PBEsol run on Ca-Mg-Au compound CaMgAu2 (space group R-3m, rhombohedral), (10-10) slab, 9.4 Å thick layer finished: surface energy = 0.92 J/m²
HSE06 run on ZnGa4As4S (space group R3m, rhombohedral) finished: energy of formation = -0.54 eV per atom
MS-B86bl run on CoPd3 (space group R-3m), (11-20) surface, 8.1 Å film finished: theoretical band gap = 0.00 eV
r2SCAN+rVV10 run on cesium indium vanadium chloride CsInVCl6 (space group P312, trigonal), (11-20) slab, 6.5 Å thick layer (remark: not the ground state) finished: theoretical band gap = 1.29 eV
PBEsol run on Y3ScO6 (space group R-3), In substituting for Sc (site 1 of 2), 1 in 4 finished: substitution energy = 5.24 eV
r2SCAN run on YMn2GeSi (space group I4mm, tetragonal), (100) slab, 5.8 Å thick layer (remark: doubtful) finished: work function = 4.02 eV
PBEsol+DMFT run on VSiO3, (001) film, about 10 Å thick (on the ordered crystal's own axes), with S for the outermost O finished: largest lasting moment of a d shell in the paramagnet = 2.952 μB, largest instantaneous moment of a d shell = 3.015 μB
r2SCAN+D3(BJ)-ATM run on Ga3Al3P4As2 (space group Pm, monoclinic), Sb on the As site (next to 1 Al and 3 Ga), 1 out of 4 finished: theoretical widest gap near the Fermi level = 1.421 eV, theoretical gap between filled and empty levels = 1.421 eV
PBEsol run on In3B3P5As (space group P3m1, trigonal), Cd on the In site (site 2 of 3), 1 out of 9 finished: substitution energy = -0.06 eV
HSE06 run on Ta-Zn compound TaZn3 (space group P63/mmc, hexagonal), (10-11) slab, 9.4 Å thick layer finished: theoretical band gap = 0.00 eV
HSE06 run on ordered Ba0.5Sr0.5Au2 (space group P6/mmm, hexagonal) finished: density of states within about 0.2 eV of the Fermi level = 0.287 states/eV per atom
r2SCAN run on Ca4Zn3In (space group Fmmm) finished: density of states within about 0.4 eV of the Fermi level = 0.566 states/eV per atom
r2SCAN+D3(BJ)-ATM run on Sr-Rh-Zn compound SrRh2Zn (space group R-3m, rhombohedral), (11-20) slab, 10.9 Å thick layer finished: work function = 3.74 eV
PBEsol run on cesium copper bromide CsCuBr3 (space group I4/mmm, tetragonal), (100) slab, 7.3 Å thick layer finished: ionization potential = 6.22 eV
LDA+U run on calcium aluminum oxide Ca3AlO (space group Pm-3m, cubic) finished: volume = 21.1 Å³ per atom
r2SCAN run on thorium tin iodide ThSnI6 (space group P-31c, trigonal), Zr on the Th site, 1 out of 4 finished: substitution energy = 1.85 eV
r2SCAN run on Sr2Zn5Sn3 (space group P4mm), neutral Sn-on-Zn antisite (next to 2 Sn and 2 Zn), 30-atom cell, from the pure elements finished: defect formation energy = 0.21 eV
HSE06 run on tin zinc oxide SnZnO2 (space group P-1, triclinic), neutral Sn self-interstitial, 32-atom supercell finished: theoretical widest gap near the Fermi level = 0.637 eV, theoretical gap between filled and empty levels = 0.637 eV
r2SCAN run on Zr3Au2In (space group P4/mmm), neutral Zr vacancy (next to 4 Au, 4 In and 4 Zr), 24-atom cell, from the pure elements (remark: doubtful) finished: defect formation energy = 1.94 eV
PBEsol run on Nb6CP2 (space group C2/m, monoclinic), neutral Nb vacancy (3-fold site), 27-atom supercell finished: density of states within about 0.4 eV of the Fermi level = 0.528 states/eV per atom
r2SCAN+D3(BJ) run on Hg2TeBr3 (space group P21/c, monoclinic), neutral Li interstitial, supercell size: 24 atoms, reference: pure elements finished: defect formation energy = -1.70 eV
AM05 run on Ca-Pd-Ag compound Ca3PdAg2 (space group P4/mmm, tetragonal) finished: density of states within about 0.4 eV of the Fermi level = 0.553 states/eV per atom
HSE06 run on NaLaHf2O6 (space group Imm2), neutral La-on-Hf antisite, 30-atom cell, from the pure elements finished: defect formation energy = 5.19 eV
r2SCAN run on Zr-Cu-Al compound ZrCu4Al (space group F-43m, cubic) finished: lattice constant a = 6.913 Å